With harmonic transition-state theory on optB88-vdW//rev-vdW-DF2, we obtain for the reaction SiClF3* → SiF3* + Cl* on Si-terminated NbSi2(10-12) (remark: the same calculation in rev-vdW-DF2 missed its lab check on barriers) a log10 of the forward rate constant in s⁻¹ (200 °C) of 6.9, a log10 of the forward rate constant in s⁻¹ (300 °C) of 7.8, a log10 of the forward rate constant in s⁻¹ (400 °C) of 8.4, a log10 of the backward rate constant in s⁻¹ (300 °C, per site at unit coverages) of 0.5 and a log10 of the reaction probability per collision from the gas (300 °C) of -5.1. With r2SCAN+rVV10, we obtain for chlorine atom bound to the bare ruthenium(10-10) surface (surface coverage 1.09 /nm²) (remark: this method missed its lab check) an adsorption energy (negative if bound) of -4.17 eV and an adsorption energy (against half a free Cl2 molecule) of -2.86 eV. Calculations on an O atom (bonded to 3 In; to 4 In without the defect; 2.65 Å from the defect) at an O vacancy (charge +2; the missing O was bonded to 3 In; nearest metals In at 2.4 Å, In at 2.6 Å, In at 2.9 Å, In at 2.9 Å and Zn at 3.2 Å) in amorphous 10:1:1 indium-gallium-zinc oxide with DFT-r2SCAN (remark: such values missed their lab check; a learned potential made the glass) yield a quadrupole coupling C_Q of ¹⁷O of 5.10 MHz and a field-gradient asymmetry η of 0.03. With DFT-r2SCAN, we obtain for the RuAl(110)/O/RuAl(110) sandwich (CsCl-type RuAl, 3.2 O atoms per nm²) (listed in order from bottom to top, close-packed rows aligned in plane) (remark: an idealized interface) a net Bader charge per area of the O of -4.6 e/nm². Calculations on the NH2⁺ + WO(NH2) + 2e⁻ fragmentation channel of gas-phase WO(NH2)2 under electron impact with PBE0-D3(BJ)//ωB97X-D3(BJ) (remark: not checked against measurements) yield a thermochemical threshold energy at 0 K of 15.52 eV. With DFT-PBEsol, we obtain for monoclinic (P21/c) ZrO2 with La on 6.25% of the cation sites and compensating vacancies on 1.56% of the O sites (clamped to the polar phase's (111) plane at +3% biaxial strain, in its own lowest orientation, one quasi-random Zr30La2O63 cell) (remark: not checked against measurements) a mean static permittivity (at fixed strain) of 23.2, a static permittivity normal to the film (at fixed strain, with its long axis at about 55° to the film's normal, its twofold axis at about 55° to the film's normal and the normal within its obtuse angle) of 22.9, a mean optical permittivity of 5.40, a lowest principal static permittivity (at fixed strain) of 19.3, a middle principal static permittivity (at fixed strain) of 23.9 and a highest principal static permittivity (at fixed strain) of 26.4. Calculations on the band of the Si-H stretch of SiH bonded to Ge and two Si (one mode per cell) at the reacting site after the step H* + H* → H2(g) (at two bonded surface atoms (Ge-H and Ge-H)) on hydrogen-terminated Si(110) surface (1.3 nm² surface cell) with DFT-PBEsol (remark: not checked against measurements; the product may have lower forms; rough, from few k-points) yield an infrared intensity (per cell, summed over both in-plane directions) of 60 km/mol. With scalar-relativistic r2SCAN, we obtain for an isolated pair of neutral Na and Ru atoms (lowest electronic state found, relative to the separate atoms) (remark: not checked against measurements) an interaction energy (0.2 Å apart) of 9023.6 eV, an interaction energy (0.25 Å apart) of 5553.6 eV, an interaction energy (0.3 Å apart) of 3616.6 eV, an interaction energy (0.35 Å apart) of 2484.1 eV, an interaction energy (0.4 Å apart) of 1781.8 eV and an interaction energy (0.45 Å apart) of 1305.8 eV. Calculations on an O atom (bonded to 3 In and 1 Zn at 2.05 to 2.45 Å) in amorphous 3:1:2 indium-gallium-zinc oxide (defect-free, melt-quenched sample 2) with r2SCAN with semicore states (remark: such values missed their lab check; a learned potential made the glass) yield a quadrupole coupling C_Q of ¹⁷O of -2.50 MHz. With B2GP-PLYP-D3(BJ)//ωB97X-D3(BJ), we obtain for the gas-phase ion-pair formation e⁻ + PdCp(OH) → PdCp⁺ + OH⁻ + e⁻ (remark: not checked against measurements; a ground state's spin is unsure) a thermochemical threshold energy at 0 K of 7.72 eV. Calculations on the reaction Al(C2H5)2* + F* + Zn(C2H5)2(g) → Al(C2H5)3* + ZnF(C2H5)(g) at a top Al atom (originally bonded to 5 F) on α-AlF3(01-12) at its fivefold-coordinated site (1.92 nm² supercell) with RPBE//r2SCAN+rVV10 (remark: not checked against measurements; a state may be metastable) yield a reaction energy of the ligand's uptake of 0.91 eV. Calculations on the reaction AlCpI* → Al(Cp)* + I* on Al-terminated γ-TiAl(110) with harmonic transition-state theory on RPBE//rev-vdW-DF2 yield a log10 of the forward rate constant in s⁻¹ (200 °C) of 11.5, a log10 of the forward rate constant in s⁻¹ (300 °C) of 11.7, a log10 of the forward rate constant in s⁻¹ (400 °C) of 11.8 and a log10 of the backward rate constant in s⁻¹ (300 °C, per site at unit coverages) of 10.6. Calculations on the aqueous cleavage of the Si-O bond of Si(CH(CH3)2)(OH)2-OSiH3 (a cluster model of a low-k film or a silane's monolayer) by HF with H3O⁺ (3 further explicit waters, etchant at 1 mol/L, its parts already together, an alternative to the lowest path found, associative path) with LC-ωPBE-D3(BJ)/SMD//B3LYP-D4 (remark: this method missed its lab check) yield a Gibbs energy barrier at 25 °C (largest rise from the reactants or any minimum reached first) of 73.9 kJ/mol. Calculations on the gas-phase dissociative ionization e⁻ + Fe(dmbd)(CO)2 → Fe(CO)2⁺ + dmbd + 2 e⁻ (dmbd: 2,3-dimethylbutadiene) with ωB97M-V//ωB97X-D3(BJ) (remark: not checked against measurements; a ground state's spin is unsure) yield a thermochemical threshold energy at 0 K of 8.24 eV. With DFT-r2SCAN, we obtain for ZrO2 in space group Pca2₁ (No. 29) ((001) layer strained biaxially by +1%, no domain walls, long axis as 1 and polarization direction as 3, fluorite taken as the nonpolar reference) (remark: not checked against measurements) a piezoelectric constant d33,f of a clamped film (along its normal) of -5.01 pm/V. With DFT-r2SCAN, we obtain for the 24 Ga atoms in amorphous InGaZnO4 cooled from the melt at 270 K/ps (defect-free, melt-quenched sample 1) (remark: not checked against measurements; a learned potential made the glass) a standard deviation over atoms of the initial-state Ga 1s shift of 0.22 eV, a lowest initial-state Ga 1s binding-energy shift (relative to their mean) of -0.29 eV and a highest initial-state Ga 1s binding-energy shift (relative to their mean) of 0.60 eV. Calculations on Pt_3 cluster on bare TaN(100) with a distorted cubic structure of the substrate (prior to any reaction with the substrate) with DFT-PBEsol (remark: the same calculation in r2SCAN+rVV10 missed its lab check; a soft, vacancy-free slab, unlike the real crystal) yield an energy of the heaped or upright form less the flat-lying form of 0.89 eV. With DFT (LDA), we obtain for magnesium and silicon co-doped GaN, rocksalt phase, at 16.7% and 16.7% of the cation sites, respectively (no applied stress, one SQS realization with cell contents Ga32Mg8Si8N48) (remark: the same calculation in r2SCAN+rVV10 missed its lab check) an energy relative to the wurtzite phase of 621.1 meV per formula unit. With r2SCAN ΔSCF on r2SCAN+rVV10 geometries, we obtain for a surface Hf atom (bonded to 6 O, and to O of the adsorbate; 1.1 Å below the adsorbate-free surface's top heavy atom) beside intact adsorbed MeOH on bare m-HfO2(001) surface (at a coverage of 0.95/nm²) (remark: its lab check passed, but had no case like this; the surface is metastable, as it has a lower form; its calibration, in a metal, may not carry over; at best metastable, as a reacted form is lower; less sure for a transition metal in a compound) a core-level Hf 4f7/2 binding energy (from the vacuum level of the adsorbate-free surface, calibrated to one measured line) of 22.23 eV. With ωB97M-V/SMD//B3LYP-D4, we obtain for the second transition state in the aqueous cleavage of the Ge-H bond of Ge(OH)3-H by HF (3 further explicit waters, etchant at 1 mol/L, associative path; at this point: Ge-H breaks and H transfer) a Ge-H Wiberg bond order (bond to the leaving group) of 0.26, an intrinsic atomic orbital charge on the central Ge of 1.74 e and an intrinsic atomic orbital charge on the leaving H of -0.16 e. Calculations on the reaction Si2H6(g) → Si2H5* + H* (dissociative adsorption) at the two atoms of one dimer (bare Ge and bare Ge) on clean Si(001)-(2×1) with its surface layer replaced by Ge (2.36 nm² supercell) with transition-state theory on r2SCAN+rVV10 (remark: this method missed its lab check on barriers) yield a log10 of the rate constant of crossing the barrier in s⁻¹ (from the adsorbed state, 800 °C) of 9.8 and a log10 of the rate constant of crossing the barrier in s⁻¹ (from the adsorbed state, 1000 °C) of 10.1. With HSE06 on r2SCAN geometries, we obtain for an O atom (bonded to 2 In and 1 Zn; to 2 In and 2 Zn without the defect; 2.35 Å from the defect) at an O vacancy (charge 0; the missing O was bonded to 2 In and 2 Zn; nearest metals In at 2.1 Å, Zn at 2.1 Å, Zn at 2.6 Å, In at 3.2 Å and In at 3.5 Å) in amorphous 4:2:3 indium-gallium-zinc oxide (remark: such values missed their lab check; a learned potential made the glass; it may ionize in a larger cell; includes a lasting rearrangement of the glass) a quadrupole coupling C_Q of ¹⁷O of 5.95 MHz. With PBEsol ΔSCF on r2SCAN+rVV10 geometries, we obtain for an F atom (in C2H5F4W; bonded to W; accepting an H bond from O; one of 3 alike) of the adsorbed product of the step O-WF5* + BEt3 → O-WEtF4* + BEt2F (earlier: WF6 binds at O-H and loses F as HF) on low-cristobalite SiO2 (101) facet terminated by single silanols at 4.9/nm² (at a coverage of 0.61/nm²) (remark: its lab check passed, but had no case like this; the product may have lower forms) a core-level F 1s binding energy (from the vacuum level of the adsorbate-free surface, calibrated to one measured line) of 691.30 eV. Calculations on gaseous Zr(OiPr)3 (name: triisopropoxozirconium) with ωB97M-V//ωB97X-D3(BJ) yield a change in the cation's energy on relaxing from the neutral's geometry of -0.31 eV and a change in the anion's energy on relaxing from the neutral's geometry of -0.04 eV.